Within r2SCAN, Cu2PdGeO5 (space group P2/m) is found to have a calculated density of 6.70 g/cm³, an energy above the lowest-energy combination of other phases of 33 meV per atom, a cohesive energy of the solid of 4.39 eV per atom and a total DOS at the Fermi energy of 0.24 per eV per atom.